With r²SCAN and r²SCAN+rVV10, we obtain for Au3NbTe2Se2 (Cmm2) (remark: signs depend on the cell's orientation) an ions' part of the Pockels coefficient (r42) of 0.58 pm/V, an ions' part of the Pockels coefficient (r23) of 0.40 pm/V, an ions' part of the Pockels coefficient (r13) of -1.32 pm/V, an ions' part of the Pockels coefficient (r33) of 0.52 pm/V and an ions' part of the Pockels coefficient (r51) of -0.51 pm/V.